formula & space group & case & functional & remark & result \\
\hline
Ba₅La₃S₈ & R3̄m & Sr_Ba defect (site 2 of 3), substituted fraction x = 1/10 & r²SCAN+SOC & - & electronic density of states near the Fermi level (within about 0.4 eV) 0.341 states/eV per atom \\
Ti₈C₃N₅ & P1̄ & - & PBEsol & - & electronic density of states near the Fermi level (within about 0.4 eV) 0.334 states/eV per atom \\
TiPd₅Sb & P4/mmm & Pb_Sb defect, substituted fraction x = 1/4 & r2SCAN & - & electronic density of states near the Fermi level (within about 0.4 eV) 0.535 states/eV per atom \\
TiIrSi & P31m & neutral Va_Ti defect, periodic cell with 27 atoms & HSE06 & doubtful: the average over energy may be far from the value at the Fermi level itself, and can even change the other way & electronic density of states near the Fermi level (within about 0.4 eV) 0.356 states/eV per atom \\
Pt₃Cu₄ & R3 & Zn_Pt defect, x_Zn = 8.33% & r²SCAN+SOC & - & electronic density of states near the Fermi level (within about 0.4 eV) 0.502 states/eV per atom \\
Sc₅Hf₃N₈ & R3̄m & As_N defect (next to 3 Hf and 3 Sc), substituted fraction x = 1/16 & HSE06 & - & electronic density of states near the Fermi level (within about 0.4 eV) 0.180 states/eV per atom \\
In₃Ga₃P₂Sb₄ & Cm & Pb_In defect (site 1 of 3), substituted fraction x = 1/9 & LDA & - & electronic density of states near the Fermi level (within about 0.4 eV) 0.150 states/eV per atom \\
Ta₆TiC₇ & R3̄m & N_C defect (site 1 of 4), x_N = 14.3% & r2SCAN & - & electronic density of states near the Fermi level (within about 0.4 eV) 0.317 states/eV per atom \\
Co3Si & P63/mmc & Pb substituting for Co, 1 in 18 & HSE06 & - & electronic density of states near the Fermi level (within about 0.4 eV) 0.438 states/eV per atom \\
PtTe & R-3m & Mo substituting for Pt, 1 in 14 & rVV10 & - & electronic density of states near the Fermi level (within about 0.4 eV) 0.525 states/eV per atom \\
Sc₂Rh₅B₂Si & P4/mbm & Sb_Si defect, substituted fraction x = 1/4 & vdW-DF2 & - & electronic density of states near the Fermi level (within about 0.4 eV) 0.283 states/eV per atom \\
HfPd₂Ag & P4/mmm & - & vdW-DF3-opt2 & - & electronic density of states near the Fermi level (within about 0.4 eV) 0.363 states/eV per atom \\
SrPdAuSi2 & I-4m2 & In substituting for Si, 1 in 10 & rev-vdW-DF2 & - & electronic density of states near the Fermi level (within about 0.4 eV) 0.432 states/eV per atom \\
ditantalum silicide & I4/mcm & Ga_Ta defect, substituted fraction x = 1/16 & r²SCAN+SOC & - & electronic density of states near the Fermi level (within about 0.4 eV) 0.474 states/eV per atom \\
BaZn₂Bi₂ & I4/mmm & neutral Baᵢ defect, periodic cell with 25 atoms & HSE06 & - & electronic density of states near the Fermi level (within about 0.4 eV) 0.283 states/eV per atom \\
Sc6Sb5Se & C2/m & - & MS0 & - & electronic density of states near the Fermi level (within about 0.4 eV) 0.254 states/eV per atom \\
Nb5Si3 & Fmmm & Mg substituting for Si (9-fold site), 1 in 12 & HSE06 & - & electronic density of states near the Fermi level (within about 0.4 eV) 0.273 states/eV per atom \\
MgPtTe & F4̄3m & - & PBEsol & - & electronic density of states near the Fermi level (within about 0.4 eV) 0.184 states/eV per atom \\
A15 V₃Pd & - & - & r²SCAN+SOC & - & electronic density of states near the Fermi level (within about 0.4 eV) 1.258 states/eV per atom \\
Rh₂Co₅ & R3̄m & Ir_Co defect (site 1 of 3), x_Ir = 20% & LDA & - & electronic density of states near the Fermi level (within about 0.4 eV) 1.377 states/eV per atom; spin polarization near EF -18.43 %; total magnetization of the cell 6.596 Bohr magnetons; largest local spin magnetic moment μ_spin 1.650 Bohr magnetons \\
Co3Ni4Cu & P4mm & - & r2SCAN & - & electronic density of states near the Fermi level (within about 0.4 eV) 0.918 states/eV per atom; spin polarization near EF -68.46 %; Hill-averaged shear modulus GH 95.27 GPa; Young's modulus E in the Hill approximation 247.9 GPa; C11 391.3 GPa; C12 81.27 GPa \\
Au₃GaAl₂ & P2₁/m & - & HSEsol & - & electronic density of states near the Fermi level (within about 0.4 eV) 0.231 states/eV per atom \\
yttrium tetraboride & P4/mbm & Cd_Y defect, substituted fraction x = 1/8 & HSE06 & - & electronic density of states near the Fermi level (within about 0.4 eV) 0.104 states/eV per atom \\
Y₃Pd₁₂Bi & P4/mmm & - & r²SCAN+SOC & - & electronic density of states near the Fermi level (within about 0.4 eV) 0.394 states/eV per atom \\